r²SCAN+rVV10 predicts that Br-covered GaAs(110) at a coverage of 17.7 Br atoms/nm², starting from the clean surface (surface area of 1.35 nm² per cell) (remark: a lower structure may exist; a rebuilt layer, which a real surface needn't reach; from a provisional projection) has an average ICOHP between added Br and its bonded Ga neighbors (2 in all, at least one more than 0.6 Å above it) of -3.91 eV and a bond order (ICOBI) averaged over the bonds from added Br to its Ga neighbours (2 bonded, one or more over 0.6 Å higher than the Br) of 0.58.